Calculated properties

crystal  system  method  remark  E_onset (O K-edge, σ = 0.25 Mb) [eV]  absorption-weighted mean photon energy ⟨E⟩ at the O K edge from 528 to 548 eV [eV]  photon energy of the 1st of 4 absorption maxima at the oxygen K edge [eV]  E_peak (O K-edge XAS, 2nd of 4 peaks) [eV]  O K-edge XANES peak position (peak 3 of 4) [eV]  energy position of peak 4 of 4 in the O K-edge X-ray absorption near-edge structure [eV]
amorphous InGaZnO4  O atom (neighbours Ga at 2.05 Å (which has 6 O), Zn at 2.05 Å (5 O), Ga at 2.09 Å (4 O), In at 2.15 Å (5 O); 2.85 Å from the defect) at an O vacancy (charge 0; the missing O was bonded to 2 Ga and 1 Zn; nearest metals Ga at 1.6 Å, Zn at 1.6 Å, Ga at 1.7 Å, Zn at 3.1 Å and In at 3.3 Å), 1 eV broadening, energy scale calibrated to ZnO's measured peak  r²SCAN with a full core hole  such values missed their lab check; a learned potential made the glass  531.50  538.59  534.8  538.9  541.2  545.3